Calculated properties

Task: estimate the HSE06 result for an O vacancy–H complex near the amorphous Al2O3/bixbyite In2O3(001) interface (7.3 Å inside the bixbyite In2O3 layer, measured from interface 1) (remark: one site in one model; the passivant doesn't stay bonded at the defect; its depth differs with its charge; this method missed its lab check).
Answer: transition level above valence band of bixbyite In2O3 (+3/+1) 2.41 eV